Computed values

LC-ωPBE + transition-state theory with a kT/h prefactor gives a Si dangling bond (backed by two Si and one Ge, a model of the Pb1 centre) near the interface of SiO$_2$ on strained Si$_{0.75}$Ge$_{0.25}$(001), lattice-matched in-plane to Si (1.0 Å into the Si0.75Ge0.25 from interface 1, total charge 0, reaction: Si• + NH3 → Si-NH2 + H) (remark: one path at one site in one model; the bonds that change differ from those named; the released atom ends up bonded, not free; not checked against measurements) a log10 of the zero-point-energy-corrected forward reaction frequency in Hz (s⁻¹) at 125 °C of -8.5 and a log10 of the zero-point-energy-corrected forward reaction frequency in Hz (s⁻¹) at 400 °C of 0.5.